| Formula | Space group | Theory | Imaginary part of the interband dielectric function at 3 eV | Imaginary part of the interband dielectric function at 5 eV |
|---|---|---|---|---|
| Pd1 Ti3 Zn2 | P4mm | r²SCAN | 12 | 8.3 |